We ran transition-state theory on HSE06-D3(BJ)//r2SCAN+rVV10 on the reaction O-W(NtBu)2(NMe2)* + H2O2 → O-W(NtBu)2(OOH)* + HNMe2 (co-reactant's ligand exchange; following O-H* + W(NtBu)2(NMe2)2 → O-W(NtBu)2(NMe2)* + HNMe2; the grafted W is bonded to one O of the surface) on α-cristobalite SiO2(101) with 4.9 single silanols per nm² (1.63 nm² cell) (remark: r2SCAN+rVV10 missed its lab check on barriers; the products lie above the transition state) and found that its log10 of the rate of crossing the barrier in s⁻¹ (from the gas at 1 Torr, per free site, 100 °C) is 1.1, its log10 of the rate of crossing the barrier in s⁻¹ (from the gas at 1 Torr, per free site, 200 °C) is 0.8, its log10 of the rate of crossing the barrier in s⁻¹ (from the gas at 1 Torr, per free site, 300 °C) is 0.6, its log10 of the rate of crossing the barrier in s⁻¹ (from the gas at 1 Torr, per free site, 400 °C) is 0.5, its log10 of the rate constant of crossing the barrier in s⁻¹ (from the adsorbed state, 100 °C) is 3.9 and its log10 of the rate constant of crossing the barrier in s⁻¹ (from the adsorbed state, 200 °C) is 5.6.